Simulation summary

| Compound | Case | Theory | Remark | Result |
|---|---|---|---|---|
| fluorinated monoclinic ZrO2(-111), with 18.0 F per nm² | etch step *ZrF5 + *O + HF(g) + HF(g) → *ZrF5-F + *O-H + HF(g) (HF splitting its H-F bond over ZrF5 and O, with a second HF as the proton's relay), cell area 1.33 nm² | HSE06-D3(BJ)//r²SCAN+rVV10 | not checked against measurements; the surface is metastable, as it has a lower form | pre-reaction coadsorption energy of the two molecules (negative values indicate binding) -1.35 eV |
| beta-N4Si3 | Hf_{Si}–C_{Si}, charge 0, C1 but nearly Cs symmetry, local vibrational mode: the 2nd highest of 2 | PBEsol at r²SCAN's lattice | may lie within the host's longitudinal optical band | harm. freq. 1197 cm⁻¹ |